{"formula": "MnFe₂In", "sg": "Fm3̄m, #225", "xc": "PET-OMat-S (machine-learned potential)", "remark": "not the ground state; without LO-TO splitting", "top optical phonon [cm⁻¹]": 277}
{"formula": "Ni₅Al₄Si", "sg": "P4/mmm, #123", "xc": "LDA", "remark": "doubtful: it includes the strain energy of another functional's geometry", "energy of formation [eV per atom]": -0.6}
{"formula": "ordered Mg₀.₇₅Cd₀.₂₅Te", "sg": "P4̄3m, #215", "case": "-1% [111] uniaxial strain", "xc": "OFR2", "volume [Å³ per atom]": 33}
{"formula": "NaAlSe₂", "sg": "R3̄m, #166", "xc": "PBEsol", "long-wavelength refractive index (mean over directions)": 2.554, "birefringence (extraordinary less ordinary index)": -0.349}